Simulation summary

crystal & symmetry & case & experiment & theory & remark & result \\
\hline
SiCl4 & I-42m & - & - & rev-vdW-DF2 & - & frequency of the lowest Γ-point optical mode (negative values denote imaginary frequencies) 58.83 cm^-1 \\
TiSiC2 & R3m & - & - & DFT-PBEsol & - & isotropic shear modulus μ (Hill approximation) 59.39 GPa; VRH Young's modulus 161.5 GPa; elastic constant C11 346.3 GPa; elastic constant C12 117.4 GPa; elastic constant C13 103.4 GPa \\
MgCaSrPAs & Cmc2_1 & at 1.5 gigapascals & - & DD-PBE0 & - & calculated band gap 1.80 eV \\
WC-type ZrTe & - & uniaxially strained by -1.5% along [11-20] & - & hybrid DFT (HSE06) & - & frequency of the lowest Γ-point optical mode (negative values denote imaginary frequencies) 208.6 cm^-1 \\
Cu2NiBa & R3m & - & - & DFT-PBEsol & - & bulk modulus K 65 GPa \\
BaCdO2 & P3121 & - & - & PBEsol0+SOC & - & calculated band gap 3.72 eV \\
Ga4Zn2YCa & Amm2 & - & - & AM05 & - & electronic density of states near the Fermi level (within about 0.2 eV) 0.360 states/eV per atom \\
AlIn4PSb4 & R3m & - & - & PET-MAD-S 1.6 (machine-learned potential) & without LO-TO splitting & top zone-centre optical mode 312 cm^-1 \\
CO2 & C2 & ε_biax = -3% in the (001) plane, all other strains zero & unstrained CO2 (solid, Pa-3): refractive index = 1.41 (at 589 nm) & DFT-PBEsol & - & frequency of the lowest Γ-point optical mode (negative values denote imaginary frequencies) 149.6 cm^-1; average electronic part of the relative permittivity 2.824; n_avg (long-wavelength limit, mean over directions) 1.681 \\
Al2In5As7 & R3m & lattice fixed to that of In5Al2P7 & - & CAM-B3LYP & - & calculated minimum vertical band gap 3.848 eV \\
Pt4MoCr & P4/mmm & - & - & DFT (r2SCAN) & - & a 2.724 Å; unit-cell parameter c 11.80 Å; density ρ 17.62 g/cm^3; mean nearest-neighbour distance 2.667 Å; average bond length from Cr to its 12 closest atoms 2.649 Å \\
In5Ge & Cmmm & - & - & DFT (r2SCAN) & - & density ρ 7.150 g/cm^3; mean nearest-neighbour distance 3.152 Å; a 4.879 Å; unit cell dimension b 13.93 Å; unit-cell parameter c 4.421 Å; avg. NN distance at the Ge site (12 neighbors) 3.252 Å \\
BaCaAg2P2 & P-3m1 & - & - & PET-OMAD-S (machine-learned potential) & - & bulk modulus K 61 GPa \\
Ca2AlVO6 & Fm-3m & - & - & WC & - & calculated band gap 1.23 eV \\
MgNb2Ni3 & P4/mmm & -0.8% biaxial strain in the (001) plane & - & hybrid DFT (HSE06) & - & frequency of the lowest Γ-point optical mode (negative values denote imaginary frequencies) 96.12 cm^-1 \\
Sr3Ga2SnPb & Imm2 & - & - & hybrid DFT (HSE06) & - & V/N 31.7 Å³/atom \\